Simulation summary

DFT-HSE06 predicts that Ag<sub>2</sub>BeSnTe<sub>4</sub> [No. 121] has a calculated direct gap E<sub>g</sub>^dir of 0.30 eV.
DFT-HSE06 predicts that SrY<sub>2</sub>Te<sub>4</sub> [No. 166] has a calculated direct gap E<sub>g</sub>^dir of 2.43 eV and a calculated E<sub>gap</sub> with SO coupling of 1.48 eV.
DFT-HSE06 predicts that Gd2S3 [Pnma] has a calculated direct gap E<sub>g</sub>^dir of 1.56 eV.
DFT-HSE06 predicts that LaMgB<sub>5</sub>O<sub>10</sub> [No. 14] has a calculated direct gap E<sub>g</sub>^dir of 7.81 eV.